Computed values

* NaYSnO4 (112) (space group Pnma): DFT-r2SCAN (remark: on (112), next to O and Y) E_FS(H2 dissociation, adjacent fragments, r²SCAN) -0.69 eV
* CuRe8Te8Se8Cl31 (space group P1): HSE06+D3 calculated band gap in the presence of spin-orbit coupling 2.36 eV, ρ 4.91 g/cm3, ΔE vs. competing phases 22 meV atom⁻¹
* PbBi2CdMn4Al2O16 (space group Pm): r²SCAN+rVV10 ρ 6.78 g/cm3, ΔE vs. competing phases 31 meV atom⁻¹, energy of cohesion 5.01 eV/atom
* Nb2CCl2 (space group P-3m1): r²SCAN+rVV10 shear modulus 24 GPa, modulus of elasticity in tension 57 GPa
* Ti4TaC5 (space group I4/m), (001) surface: DFT-r2SCAN (remark: on (001), N next to Ta, H to C) E_FS(NH3 dissociation, adjacent fragments, r²SCAN) -0.22 eV
* AlB4 (space group Pnma): DFT-r2SCAN heat of formation 0.10 eV/atom
* TiNb3Al8 (space group I4/mmm): DFT-r2SCAN heat of formation -0.43 eV/atom
* Nb3N (031) (space group Pnma): DFT-r2SCAN electron work function 4.09 eV
* Sr2CaO3 (space group P-3m1): r²SCAN+rVV10 net spin moment 0.00 μB/atom
* CaSnTe2 (100) (space group Fd-3m): r²SCAN+rVV10 ionization energy 4.55 eV
* Nb2Ga2GeSi (space group Pm): DFT-r2SCAN net spin moment 0.00 μB/atom
* YTh2GeSi4 (space group Amm2): DFT-HSE06 net spin moment 0.00 μB/atom
* VWAs4 (space group C2/m): DFT-r2SCAN calculated band gap 0.00 eV
* BaSc6Ir6Al2Sb2 (space group P-4m2): DFT-r2SCAN shear modulus 54 GPa, modulus of elasticity in tension 134 GPa
* Bi2Se (0001) (space group P-3m1): r²SCAN+rVV10 specific surface energy 0.23 J/m^2
* Sc6WO12 (space group R-3): DFT-r2SCAN depth of the electron polaron state below the conduction band minimum 1.72 eV, electron self-trapping energy 0.81 eV, E_ST (electron localised on a metal or metalloid) 0.81 eV
* Sn(SO4)2 (space group P-3): DFT-HSE06 atomic volume 14.9 Å^3/atom
* ScFe (space group Pm-3m): DFT-r2SCAN net spin moment 0.74 μB/atom
* Na3Li2Cu5O6F2 (space group P21/m): DFT-r2SCAN incompressibility 51 GPa
* TcPt3 (space group R-3m): DFT-r2SCAN incompressibility 281 GPa
* ordered HgTe0.5S0.5 (space group I-42d): r²SCAN+rVV10 incompressibility 51 GPa
* Lu3NbO7 (space group P1): DFT-r2SCAN atomic volume 12.5 Å^3/atom
* Rb2MnGaN4 (space group P2/c): DFT-r2SCAN atomic volume 18.8 Å^3/atom
* Zr5CSb3 (space group Pnma): DFT-r2SCAN incompressibility 104 GPa